GeSSc2 (R-3m) by PET-MAD-S 1.6 (machine-learned potential) → shear modulus (Hill average) 48.93 GPa, Young's modulus (Hill average) 122.0 GPa, elastic constant C11 135.1 GPa, elastic constant C12 37.40 GPa, elastic constant C13 62.95 GPa, elastic constant C33 127.7 GPa
Co2IrMo4Rh (P4/nmm), superlattice, 2/2 stacking by N12 → volume 14 Å³/atom
FeRuTa4V2 (P4/mmm), superlattice, 1/1 stacking by r²SCAN → density of states within about 0.4 eV of the Fermi level 0.685 states/eV per atom, spin polarisation near the Fermi level 7.10 %, largest spin moment on one atom 1.491 μB
Ca2MoO8W (P2/c), superlattice, 2/2 stacking by MVS → mean electron mass 3.45 m_e